Calculated properties

DFT (r2SCAN) predicts that tetragonal MgHgCd2Se4 in I-42m, tetragonal has a calculated density of 5.61 g cm⁻³, an energy above the lowest-energy combination of other phases of 9 meV atom⁻¹ and an atomisation energy per atom of 2.61 eV/atom.
derived from AMSET without the carriers' screening of phonons (r2SCAN's bands fitted to HSE06's, with spin-orbit coupling), and from the phonons' Boltzmann equation (r2SCAN) gives chalcopyrite zinc germanium diphosphide an n-type zT_max at 600 K with κ_lat extrapolated from 300 K of 0.188.
r2SCAN+rVV10 gives wurtz-kesterite Ag2ZnSiS4 (010) a valence band maximum below the vacuum level of 6.13 eV.
DFT (r2SCAN) predicts that orthorhombic ScAl3N4 in Amm2, orthorhombic has a calculated density of 3.31 g cm⁻³, an energy above the lowest-energy combination of other phases of 201 meV atom⁻¹ and an atomisation energy per atom of 5.82 eV/atom.